Calculated properties

gas-phase dissociative ionization e⁻ + 4-FC6H4NH2 → C6H4F (SMILES Fc1cc[c]cc1) + NH2⁺ + 2 e⁻, parent molecule: 4-fluoroaniline by CCSD(T)//ωB97X-D3(BJ) → thermochemical threshold energy at 0 K 15.52 eV
pristine Co(0001), reaction Ru(EtCp)2 → C14H17Ru* + H* (by C-H scission; Ru(EtCp)2 = bis(ethylcyclopentadienyl)ruthenium) at a full inhibitor layer of butanethiol (bound by BuSH → C4H9S* + ½ H2; 6.1 per nm²), less one molecule per cell,, 1.47 nm² surface unit cell, gas-phase pressure of 10 Pa by transition-state theory on r2SCAN+rVV10 (remark: not checked against measurements; an unconfirmed saddle; assumes that the H is carried off; with estimated vibrations) → log10 of the net rate per site in s⁻¹, ignoring competing reactions (150 °C) -13.4, log10 of the net rate per site in s⁻¹, ignoring competing reactions (250 °C) -11.1, log10 of the net rate per site in s⁻¹, ignoring competing reactions (350 °C) -9.5
gas-phase dissociative electron attachment e⁻ + SiCpMe3 → SiMe3⁻ + Cp by B2GP-PLYP-D3(BJ)//ωB97X-D3(BJ) (remark: not checked against measurements) → thermochemical threshold energy at 0 K 2.48 eV
interstitial B at the (011) twin boundary in MnP-type NiSi, one solute atom per 0.66 nm² by DFT (PBEsol) (remark: not checked against measurements) → segregation energy from an interstitial site in bulk NiSi (negative if bound) (most stable site) -0.37 eV